DFT results

- HgGaAlSe4 (I-4): r²SCANh (remark: without LO-TO splitting) highest-frequency Γ mode without LO–TO splitting 366 1/cm
- Gd2Ni2Cl (P-6m2), temperature: 300, mass of: Cl, mass: 1.0: Boltzmann equation in r²SCAN+rVV10, with Cl's mass set to 1 mean phonon Γ/ω at room temperature (r2SCAN BTE, atomic mass of one species altered) 2.85 %, wave-like tunneling fraction of the lattice thermal conductivity at room temperature from the Boltzmann transport equation in r2SCAN with the mass of one element altered 2.29 %, Γ$_{4ph}$/Γ$_{total}$ of heat-carrying phonons at room temperature (r2SCAN, BTE, mass of one element changed) 7.4 %, phonon mean free path at 50% cumulative lattice thermal conductivity at room temperature (BTE, r2SCAN, one element's mass changed) 13.7 nm
- N$_3$Sc$_2$Y (P-3m1): HSE06 κ$_{ph}$ at room temperature along the most thermally conductive direction, from the BTE at the HSE06 level 16.77 W/m·K
- GaPY$_2$ (Cmcm): HSE06 computed electronic band gap 0.0 eV
- BaMnO$_6$Te (P-31c), temperature: 300: Boltzmann equation in r²SCAN (remark: without scattering by spins) direction-averaged lattice contribution to the thermal conductivity at room temperature from Boltzmann transport theory at the r2SCAN level 7.42 W/m·K, lattice thermal conductivity along the least conductive direction at room temperature (r2SCAN) 4.32 W/m·K, anisotropy factor κ$_{lat}$(max)/κ$_{lat}$(min) at room temperature from the BTE with the r2SCAN meta-GGA 2.08
- antifluorite Na$_2$O: HSEsol enthalpy of formation -1.2 eV per atom [observed: formation enthalpy = -414.22 kJ/mol (298.15 K)]
- Ca$_2$Ga$_2$S$_4$Se (P-3m1): rev-vdW-DF2 crystallographic density D$_x$ 3.37 g/cm3, decomposition energy ΔE$_d$ (compound minus competing phases) 106 meV/atom
- InGeBi (Pnma): r²SCAN+rVV10 ratio of the two largest principal plasma energies (smaller/larger) 0.83, total solar absorptance of a smooth, flat surface 18 %, light transmittance τ$_v$ of a layer of thickness 200 nm under daylight illumination 0.00 %, negative of the ratio of the real to the imaginary part of the permittivity at 555 nm 1.28, reflectivity at 555 nm 81 %, difference in reflectivity between polarization directions at a wavelength of 555 nm 2 points
- BaLa$_2$O$_4$(311) slab (Fd-3m): r2SCAN ionization potential 3.4 eV
- Sc2GeTe4 (C2/m), temperature: 300: Boltzmann equation in the hybrid HSE06 κ$_l$,avg (HSE06, T = 300 K) 1.08 W/m·K, lattice thermal conductivity along the least conductive direction at room temperature (BTE, HSE06) 0.77 W/m·K, κ$_L$ anisotropy (max/min) at room temperature from the HSE06 phonon BTE 1.88, phonon ⟨Γ/ω⟩ at room temperature (HSE06, BTE) 6.17 %, fractional contribution of the wave-like channel to κ$_{ph}$ at room temperature (BTE, HSE06 force constants) 18.71 %
- Ag2SiSe3 (Cc), (110) surface: r2SCAN (remark: may be polar) surface energy σ 0.3 J m⁻²
- Ba$_4$N$_4$Zr (P-1), temperature: 300, grain: 20, mass of: Ba, mass: 56.4: Boltzmann equation in r²SCAN, with Ba's mass set to 56.4 directionally averaged κ$_L$ at room temperature from the r2SCAN phonon BTE with one element's mass altered 1.34 W/m·K, r2SCAN Boltzmann-transport lattice thermal conductivity κ$_l$ along the best-conducting direction at room temperature after mass substitution on one element 1.59 W/m·K, κ$_{lat}$ along the lowest-conductivity axis (T = 300 K, BTE, r²SCAN, mass of one atomic species changed) 1.18 W/m·K, ratio of κ$_{ph}$ along the most conductive direction to that along the least conductive at room temperature with one element assigned a different mass (Boltzmann transport, r²SCAN meta-GGA) 1.34, orientationally averaged lattice thermal conductivity κ$_l$ at room temperature with monoisotopic elements and mass substitution on one species (Peierls–Boltzmann equation, r2SCAN) 1.34 W/m·K, mean phonon Γ/ω at room temperature (r2SCAN BTE, atomic mass of one species altered) 7.02 %